At the r2SCAN+U level, Sr2TiNbO6 [C2/m] shows a mean Bader charge (Sr) of 1.63 e, a mean Bader charge (Ti) of 2.24 e, a mean Bader charge (Nb) of 2.65 e and a mean Bader charge (O) of -1.36 e.
According to r2SCAN meta-GGA, RhIr2InB [P4/mmm] has a mean Bader charge (Rh) of -0.17 e, a mean Bader charge (Ir) of -0.47 e, a mean Bader charge (In) of 1.03 e and a mean Bader charge (B) of 0.07 e.
At the r2SCAN+U level, In2CrWO8 [Cmmm] shows a mean Bader charge (In) of 2.04 e, a mean Bader charge (Cr) of 2.10 e, a mean Bader charge (W) of 3.26 e and a mean Bader charge (O) of -1.18 e.
According to r2SCAN+U, TlFePaO5 [P-1] has a mean Bader charge (Tl) of 1.15 e, a mean Bader charge (Fe) of 1.85 e, a mean Bader charge (Pa) of 2.99 e and a mean Bader charge (O) of -1.20 e.